Simulation summary

compound  case  theory  remark  initial-state O 1s binding energy relative to the average for oxygen in the defect-free film [eV]  initial-state O 1s core-level shift (CLS) from the same atom's binding energy in the pristine structure [eV]
non-crystalline InGaZnO₄  O atom (of a hydroxyl; neighbours Zn at 2.02 Å (which has 5 O), Zn at 2.08 Å (4 O), In at 2.39 Å (6 O); H at 0.979 Å; 0.98 Å from the defect) at interstitial H (charge +1; as a hydroxyl; nearest metals Zn at 2.4 Å, Zn at 2.5 Å, Zn at 2.5 Å, In at 2.7 Å and Ga at 2.9 Å)  r2SCAN  not checked against measurements; a learned potential made the glass; without the cell's charged background, about 0.2 eV higher per unit of positive charge; with the core hole its sign may differ  0.63  1.13
a-InGaZnO (In:Ga:Zn = 2:1:1)  O atom (of a hydroxyl; neighbours Ga at 1.96 Å (which has 4 O), Ga at 2.20 Å (5 O), In at 2.37 Å (5 O); H at 0.976 Å; 0.98 Å from the defect) at interstitial H (charge -1; as a hydroxyl; nearest metals Ga at 2.5 Å, Ga at 2.6 Å, In at 2.8 Å, Ga at 3.1 Å and Ga at 3.1 Å)  r2SCAN  not checked against measurements; a learned potential made the glass; it may ionize in a larger cell; metals trap two of the electrons, and in HSE06 such forms are almost never as stable as charge +1; includes a lasting rearrangement of the glass; without the cell's charged background, about 0.2 eV higher per unit of positive charge; with the core hole its sign may differ  0.92  0.96
a-InGaZnO (In:Ga:Zn = 1:1:2)  O atom (bonded to 2 In and 2 Zn; 3.19 Å from the defect) at an O vacancy holding one H (charge -1; as H on metal; the missing O was bonded to 2 In and 2 Zn; nearest metals In at 1.7 Å, Zn at 1.9 Å, Zn at 2.0 Å, Zn at 2.6 Å and Zn at 3.3 Å)  r2SCAN  not checked against measurements; a learned potential made the glass; it may ionize in a larger cell; metals trap two of the electrons, and in HSE06 such forms are almost never as stable as charge +1; includes a lasting rearrangement of the glass; without the cell's charged background, about 0.2 eV higher per unit of positive charge; with the core hole its sign may differ  -0.15  -0.22